Calculated properties

Compound & Symmetry & Theory & Remark & Formation enthalpy [eV/atom] \\
\hline
cubic LiVOsSi (lithium vanadium osmium silicide) & F-43m, #216 & MS-PBEl & - & -0.45 \\
inverse perovskite Lu₃InN & - & BEEF-vdW & - & -0.92 \\
orthorhombic TaZr₂TiN₄ (tantalum zirconium titanium nitride) & Pmm2, #25 & SevenNet-l3i5 (machine-learned potential) & - & -1.54 \\
monoclinic SrHfNb₂O₈ (strontium hafnium niobium oxide) & C2/m, #12 & HSE06 & - & -3.04 \\
cubic La₃AlO (lanthanum aluminum oxide) & Pm-3m, #221 & PBEsol & - & -1.37 \\
tetragonal Ru₂NiAl₃ intermetallic & P4/mmm, #123 & HSE06 & - & -0.85 \\
TlGa3Al2P6 & P3m1 & HSE06 & - & -0.43 \\
trigonal TaSnSSe₃ & P3m1, #156 & r2SCAN+D3(BJ) & - & -0.56 \\
tetragonal RuCo₂Al₃ intermetallic & P4/mmm, #123 & r2SCAN & - & -0.60 \\
rhombohedral NiCu intermetallic & R-3m, #166 & AM05 & - & 0.01 \\
trigonal ZrSnS₂Te₂ & P3m1, #156 & r2SCAN+D3(BJ) & - & -0.87 \\
hexagonal AgTaCu₂ intermetallic & P-6m2, #187 & TM & - & 0.22 \\
monoclinic SnTaNbSO₅ & Cm, #8 & revTPSS & doubtful: it includes the strain energy of another functional's geometry & -1.99 \\
cubic Li₂CuP (lithium copper phosphide) & F-43m, #216 & r2SCAN & - & -0.58 \\
monoclinic Ni₄LiSb (nickel lithium antimonide) & C2/m, #12 & r2SCAN+rVV10 & - & -0.10 \\
rhombohedral Sn₂Zn₃O₅ (tin zinc oxide) & R3m, #160 & PBEsol & - & -1.20 \\
monoclinic Cu₂CdSnSSe₃ & Cm, #8 & r2SCAN & - & -0.47 \\
orthorhombic ordered Mg₀.₅Hg₀.₅Se & Pmn2₁, #31 & PBEsol & - & -0.70 \\
tetragonal Na₂ScGaS₄ (sodium scandium gallium sulfide) & I-4, #82 & LDA & - & -1.31 \\
rhombohedral CsLaTl₂I₆ (cesium lanthanum thallium iodide) & R3, #146 & SCAN & doubtful: it includes the strain energy of another functional's geometry & -1.45 \\
monoclinic LaTaO₄ (lanthanum tantalum oxide) & C2/m, #12 & r2SCAN+D3(BJ)-ATM & - & -3.40 \\
orthorhombic CaYZn₄ intermetallic & Immm, #71 & MACE-MPA-0 (machine-learned potential) & - & -0.35 \\
rhombohedral Sn₂Se₃ (tin selenide) & R-3m, #166 & r2SCAN+rVV10 & - & -0.43 \\
tetragonal Sr₂In₂O₅ (strontium indium oxide) & P4/mmm, #123 & MACE-MPA-0 (machine-learned potential) & - & -2.15 \\
tetragonal ordered InAs₀.₈Sb₀.₂ & I-4, #82 & HSE06 & - & -0.33 \\
W4SiGe7 & Imm2 & r2SCAN & - & 0.08 \\
cubic Ba₂AgAs (barium silver arsenide) & Fm-3m, #225 & MS2 & - & -0.70 \\
monoclinic Al₂SSe₂ & C2/m, #12 & r2SCAN+D4 & doubtful: it includes the strain energy of another functional's geometry & -1.05 \\
PtCuPTe2 & Cmc21 & AM05 & doubtful: it includes the strain energy of another functional's geometry & -0.23 \\
orthorhombic ordered YRh₂Al₀.₅Ga₁.₅ & Amm2, #38 & MACE-MPA-0 (machine-learned potential) & - & -0.84 \\
hexagonal CuCNO & P6₃mc, #186 & MACE-MPA-0 (machine-learned potential) & - & -0.18 \\
TaTe2H & R3m & r2SCAN+D3(BJ) & - & -0.47 \\